- TaRhGe in Pnma: r2SCAN 1D u<sub>rms</sub>(Ta) at 0 K 0.030 Å, 1D u<sub>rms</sub>(Rh) at 0 K 0.033 Å, 1D u<sub>rms</sub>(Ge) at 0 K 0.035 Å
- ZnSe in R3m: r2SCAN strongest infrared line wavenumber 205 cm-1, intensity of the strongest IR band 150 km/mol, sum of IR intensities 342 km/mol, highest infrared-active longitudinal optical mode frequency 249 cm-1; vs expt.: ZnSe (zincblende, F-43m): zone-centre LO phonon = 250 cm⁻¹ (298 K)
- Ge<sub>4</sub>SeS<sub>3</sub> in P-1: HSE06+SOC undoped Seebeck coefficient at 900 K in the density-of-states scattering model -293 μV K⁻¹
- γ-eucryptite (LiAlSiO<sub>4</sub>) in Pc: r2SCAN (remark: without LO-TO splitting) top zone-centre optical mode 1099 cm-1
- Ba<sub>3</sub>In<sub>2</sub>WO<sub>9</sub> in P-3m1, positive charge carriers (holes): HSE06+SOC Seebeck coefficient α for a doping density of 1e+18/cm³ at 900 K 821 μV K⁻¹, Seebeck coefficient α for a doping density of 1e+19/cm³ at 900 K 623 μV K⁻¹, Seebeck coefficient α for a doping density of 1e+20/cm³ at 900 K 425 μV K⁻¹, Seebeck coefficient α for a doping density of 1e+21/cm³ at 900 K 226 μV K⁻¹
- Ag<sub>2</sub>HgSiSe<sub>3</sub>S in Cm: HSE06+SOC undoped electrical conductivity over relaxation time at 600 K 3.3e-05 ×10¹⁸ per Ω m s, undoped electrical conductivity over relaxation time at 900 K 0.0034 ×10¹⁸ per Ω m s
- Ba2Mg3Si4 in C2/m: r2SCAN pressure shift rate of the highest-frequency vibrational mode 10.5 cm-1/GPa, mode Grüneisen parameter of the highest-frequency phonon 1.41, minimum of −∂ln ω<sub>i</sub>/∂ln V over modes with ω<sub>i</sub> ≥ 50 cm-1 0.81, bulk modulus 53 GPa
- NaN<sub>3</sub> in R-3m: r2SCAN (remark: has imaginary modes) softest phonon mode frequency (negative if unstable) -38 cm-1, high-frequency edge of the phonon DOS 2274 cm-1, frequency of the uppermost LO branch as q → 0 2274 cm-1
- NaSr<sub>3</sub>NbO<sub>6</sub> in R-3c, at a temperature of 600 K: r2SCAN lattice contribution to the thermal conductivity parallel to a 2.1 W/mK, κ<sub>L</sub> along b 2.1 W/mK, c-axis lattice thermal conductivity 2.3 W/mK
- CuNbN2 in R-3m: r2SCAN electron–LO-phonon coupling constant α<sub>e</sub> 0.611, polaron binding energy E<sub>pol</sub> (electron) 29 meV, e⁻ polaron eff. mass 0.36 m0, hole Fröhlich parameter α<sub>h</sub> 0.557, hole-polaron binding energy E<sub>b</sub> 26 meV, m* (hole polaron) 0.33 m0
- GeIrSe in P2<sub>1</sub>, at a temperature of 300 K: r2SCAN lattice contribution to the thermal conductivity parallel to a 17 W/mK, κ<sub>L</sub> along b 18 W/mK, c-axis lattice thermal conductivity 18 W/mK
- LiCdBO3 in P-6: r2SCAN Raman shift Δν̃ of the most intense peak 362 cm-1, area fraction of the most intense Raman line in per cent 58, Raman efficiency (strongest line) 97 ×10⁻⁹ per cm per sr, Raman scattering efficiency integrated over the whole spectrum 170 ×10⁻⁹ per cm per sr, Tr(ε<sub>∞</sub>)/3 3.15
- MgMn2V2O8 in Amm2: r2SCAN+U (remark: without LO-TO splitting) top zone-centre optical mode 933 cm-1
- La<sub>3</sub>WO<sub>6</sub>(BO<sub>3</sub>) in P6<sub>3</sub>, electrons in the conduction band: r2SCAN+SOC (remark: The electrons are so heavy that they may hop rather than move in bands, which the calculation assumes) Seebeck coefficient α for a doping density of 1e+18/cm³ at 600 K -736 μV K⁻¹, Seebeck coefficient α for a doping density of 1e+19/cm³ at 600 K -538 μV K⁻¹, Seebeck coefficient α for a doping density of 1e+20/cm³ at 600 K -340 μV K⁻¹, Seebeck coefficient α for a doping density of 1e+21/cm³ at 600 K -142 μV K⁻¹
- MgHgSi2As4 in I-4, at 600 K: r2SCAN cubic-to-harmonic force ratio in percent at classical thermal displacements 25, Γ<sub>4ph</sub> as a percentage of Γ<sub>total</sub> for heat-carrying phonons 31, coherence contribution to lattice thermal conductivity in percent 9
- SbS<sub>2</sub> in C2/m, electrons in the conduction band: r2SCAN+SOC (remark: The undoped crystal's own electrons and holes change the coefficient by 10 μV/K or more up to 10¹⁸ per cm³ at 900 K, and the second set's often at heavier doping and lower temperature too. Those values hang on the gap, and on giving electrons and holes the same relaxation time. r2SCAN usually makes a gap too narrow. HSE06 gives these bands a gap of 1.34 eV) Seebeck coefficient α for a doping density of 1e+18/cm³ at 300 K -468 μV K⁻¹, Seebeck coefficient α for a doping density of 1e+19/cm³ at 300 K -280 μV K⁻¹, Seebeck coefficient α for a doping density of 1e+20/cm³ at 300 K -135 μV K⁻¹, Seebeck coefficient α for a doping density of 1e+21/cm³ at 300 K -43 μV K⁻¹